DFT results

- m-HfO2(-111) (bare, then O exchanged for 2 Br, 0.8/nm²), recoil ejection of HfBr2 from the surface, collective outward surface-normal recoil of 18.18 eV on HfBr2 with its co-shared ligands, 5 Hf-O and 3 Br-Hf substrate bonds, Hf 1.98 Å below the highest atom, 1.31 nm² cell, 0 K, one trajectory: r²SCAN molecular dynamics gain in potential energy (at 16.56 fs) 1.86 eV, gain in potential energy (at 34.43 fs) 4.52 eV, gain in potential energy (at 55.43 fs) 6.66 eV, gain in potential energy (at 76.43 fs) 7.59 eV, gain in potential energy (at 103.42 fs) 9.38 eV, gain in potential energy (at 133.42 fs) 10.71 eV
- Si(111) bearing one H on each top Si atom, 7.8 per nm² of these then exchanged for F, one impact of a neutral 25 eV Ar atom, 0° incidence, line of flight 1.72 Å from F located 1.6 Å above the top and 1.72 Å from Si located at the top, surface temperature 0 K, depths relative to the host's highest atom, below positive: r²SCAN molecular dynamics (remark: one trajectory, not a mean) gain in potential energy (at 295.6 fs) 14.07 eV, gain in potential energy (at 379.6 fs) 12.51 eV